Pd5CuAg4 (P4/mmm) by r2SCAN => states at the Fermi level 0.40 per eV per atom